Calculated properties

crystal	method	remark	result
film of CuCl(110) on B₆P(101̄1)	r²SCAN+rVV10	-	minimum atom–atom distance between film and substrate 1.86 Å; interface dipole Δ -1.12 eV
TiGe2 on GaN(10-10)	r²SCAN with HSE06 band edges	this method failed its lab check	Φ_Bn 0.33 eV; Φ_Bp 2.83 eV
film of Mo(110) on BaO-terminated BaTiO₃(001) (cubic perovskite type)	r²SCAN+rVV10	the interface didn't stay intact; this method failed a lab check: a work of adhesion's change between two substrates	work of interfacial separation per unit area 1.01 J/m²; W_adh (upper limit 2 × metal surface energy) 1.01 J/m²; contact angle θ 134 degrees
Zr2Ga on Si(110)	r²SCAN	-	energy per unit interface area -0.08 J/m²